crystal; case; method; remark; result
thermal ALD of Ir on Ir(111) from Ir(CH2CHCH2)3, then CH3OH; doses: 10 Pa for 2 s then 100 Pa for 10 s, with 5 s purges; a mean-field microkinetic model on rev-vdW-DF2 (worse than guessing on published processes); "this model missed its lab check; the precursor already loosens a ligand as it lands; the model has no sink for the precursor's carbon, so any that stays limits growth; by-products leave only because the model's crowding weakens their binding; unlimited, CVD-like growth from an endless supply of gas, with solid C favoured"; "net Ir atom uptake per ALD cycle at 300 °C 0.18 atoms/nm²; net Ir atom uptake per ALD cycle at 400 °C 0.58 atoms/nm²"
IrSi growth on Si-terminated IrSi(011) (unit cell with b < a < c) by thermal ALD with sequential pulses of Ir(acac)3 and SiH2I2; doses: 10 Pa for 2 s then 100 Pa for 10 s, with 5 s purges, acac: acetylacetonate; a mean-field microkinetic model on optB88-vdW//rev-vdW-DF2 (worse than guessing on published processes); "this model missed its lab check; growth from the precursor alone may be false; the model has no sink for the precursor's carbon, so any that stays limits growth; some by-products' volatility is assumed; no growth of IrSi, with solid SiO2 favoured; that may be false, as this functional puts deposition too far uphill; not yet steady"; "net Ir atom uptake per ALD cycle at 100 °C 0.00 atoms/nm²; net Si atom uptake per ALD cycle at 100 °C 0.00 atoms/nm²"